DFT results

## CrZn2Ga [P4/mmm]
DFT-r2SCAN results
formation energy from the elements: -0.1 eV atom⁻¹

## TiMnPt2 [P4/mmm]
DFT-r2SCAN results
formation energy from the elements: -0.9 eV atom⁻¹

## Zr2Re [P42/mnm]
DFT-r2SCAN results
formation energy from the elements: -0.1 eV atom⁻¹

## SrAmTiO4 [I4mm]
r2SCAN+U results
formation energy from the elements: -3.3 eV atom⁻¹

## RbNaBi2O4 [C2]
DFT-r2SCAN results
formation energy from the elements: -1.4 eV atom⁻¹

## ordered RbI0.5Br1.5 [P42/nmc]
r2SCAN+rVV10 results
formation energy from the elements: -1.3 eV atom⁻¹

## Ba2AuNpS5 [Cmc21]
r2SCAN+rVV10 results
formation energy from the elements: -1.7 eV atom⁻¹

## Pd13Cu3 [Amm2]
DFT-r2SCAN results
formation energy from the elements: 0.0 eV atom⁻¹

## CsMoF7 [Pa-3]
DFT-r2SCAN results
formation energy from the elements: -2.9 eV atom⁻¹

## Mg2AgIn3 [Pmm2]
DFT-r2SCAN results
formation energy from the elements: -0.1 eV atom⁻¹

## C17H15BrO [P21]
r2SCAN+rVV10 results
formation energy from the elements: -0.1 eV atom⁻¹

## LiPuZrSe4 [Imma]
r2SCAN+rVV10 results
formation energy from the elements: -1.6 eV atom⁻¹

## Ca3SbN [P63/mmc]
DFT-r2SCAN results
formation energy from the elements: -1.2 eV atom⁻¹

## Ca5Al2Si2N8 [Pbcn]
DFT-r2SCAN results
formation energy from the elements: -1.4 eV atom⁻¹

## C15H12N2O2 [P-1]
r2SCAN+rVV10 results
formation energy from the elements: -0.1 eV atom⁻¹

## Y2MgCu [Cmcm]
DFT-r2SCAN results
formation energy from the elements: -0.1 eV atom⁻¹

## TiVTc2 [Fm-3m]
DFT-r2SCAN results
formation energy from the elements: -0.5 eV atom⁻¹

## CsZnAlAs2 [Cmme]
r2SCAN+rVV10 results
formation energy from the elements: -0.6 eV atom⁻¹

## Ti6AuGa [Pm-3]
DFT-r2SCAN results
formation energy from the elements: -0.4 eV atom⁻¹

## KPbFe2Cl8 [P1]
r2SCAN+U+rVV10 results
formation energy from the elements: -1.3 eV atom⁻¹

## CrTi3S6 [P-31c]
DFT-r2SCAN results
formation energy from the elements: -1.5 eV atom⁻¹

## Li3CdF6 [R3]
DFT-r2SCAN results
formation energy from the elements: -2.6 eV atom⁻¹

## Ac2Au4ZnSi3 [P-4m2]
DFT-r2SCAN results
formation energy from the elements: -0.7 eV atom⁻¹

## DyIr3B2 [P6/mmm]
DFT-r2SCAN results
formation energy from the elements: -0.8 eV atom⁻¹

## Sb4S5Cl2 [Pnma]
r2SCAN+rVV10 results
formation energy from the elements: -0.5 eV atom⁻¹

## Rb5P2Br2 [Cmce]
r2SCAN+rVV10 results
formation energy from the elements: -1.1 eV atom⁻¹

## Ag5Au6Ge [Immm]
DFT-r2SCAN results
formation energy from the elements: 0.0 eV atom⁻¹

## CaTiNi2 [P4/mmm]
DFT-r2SCAN results
formation energy from the elements: -0.2 eV atom⁻¹

## LaPd3Al2 [P6/mmm]
DFT-r2SCAN results
formation energy from the elements: -0.9 eV atom⁻¹

## AuSnTe [Pca21]
r2SCAN+rVV10 results
formation energy from the elements: -0.2 eV atom⁻¹

## Ca3CeV4O12 [Pm]
r2SCAN+U results
formation energy from the elements: -3.0 eV atom⁻¹

## Ba2PtP2 [C2/m]
r2SCAN+rVV10 results
formation energy from the elements: -1.2 eV atom⁻¹